Calculated properties

| crystal | case | functional | remark | result |
|---|---|---|---|---|
| Si3N4 on polar-face GaN | N vacancy (charge +3; 4.0 Å into the amorphous Si3N4 from the interface at the N face (000-1) of GaN; nearest its centre are Si at 1.7 Å, N at 1.7 Å and N at 2.1 Å) in a stack | PBEsol on HSE06 geometries | atoms' shifts narrowly missed their lab check; one small model of the interface | initial-state Si 2p XPS shift produced by the defect at a single atomic site 1.7 Å from its center 2.00 eV; initial-state N 1s XPS shift produced by the defect at a single atomic site 1.7 Å from its center 1.17 eV; initial-state N 1s XPS shift produced by the defect at a single atomic site 2.1 Å from its center 2.88 eV; initial-state N 1s XPS shift produced by the defect at a single atomic site 2.2 Å from its center 1.66 eV; initial-state Si 2p core-level shift (CLS) in binding energy due to the defect for a single atom at 2.3 Å from its centre (lower in value of 2 inequivalent sites there) 1.14 eV; change in Si 2p binding energy on introducing the defect (initial-state model, single atom, higher in value of 2 kinds of site 2.3 Å from the defect centre) 1.22 eV |
| Si(001) with an overlayer of HfO2 | Si dangling bond (backed by three Si) with N in place of the Si (charge 0; 1.2 Å into the Si from the interface; nearest its centre are N at 0.0 Å, Si at 1.8 Å and Si at 1.8 Å) in a stack | PBEsol on HSE06 geometries | atoms' shifts narrowly missed their lab check; one small model of the interface | initial-state Si 2p core-level shift (CLS) in binding energy due to the defect for a single atom at 3.8 Å from its centre (lower in value of 2 inequivalent sites there) -0.26 eV; change in Si 2p binding energy on introducing the defect (initial-state model, single atom, higher in value of 2 kinds of site 3.8 Å from the defect centre) 0.06 eV; initial-state O 1s core-level shift (CLS) in binding energy due to the defect for a single atom at 4.0 Å from its centre (lower in value of 2 inequivalent sites there) -0.46 eV; change in O 1s binding energy on introducing the defect (initial-state model, single atom, higher in value of 2 kinds of site 4.0 Å from the defect centre) -0.09 eV; initial-state Hf 4f XPS shift produced by the defect at a single atomic site 4.3 Å from its center -0.26 eV |
| Si(001) with an overlayer of Si4O5N2 | regular Si-Si bond with added 2 H (charge 0; 1.0 Å into the Si from the interface; nearest its centre are Si at 0.7 Å, H at 0.8 Å and O at 2.0 Å) in a stack | PBEsol on HSE06 geometries | atoms' shifts narrowly missed their lab check; one small model of the interface; a bond of the stack has broken | change in Si 2p binding energy on introducing the defect (initial-state model, single atom, higher in value of 2 kinds of site 3.3 Å from the defect centre) 0.08 eV; initial-state O 1s XPS shift produced by the defect at a single atomic site 3.4 Å from its center -0.09 eV; initial-state Si 2p XPS shift produced by the defect at a single atomic site 3.5 Å from its center -0.01 eV; initial-state Si 2p XPS shift produced by the defect at a single atomic site 3.7 Å from its center -0.05 eV; initial-state O 1s XPS shift produced by the defect at a single atomic site 3.8 Å from its center 0.00 eV; initial-state Si 2p XPS shift produced by the defect at a single atomic site 4.4 Å from its center -0.06 eV |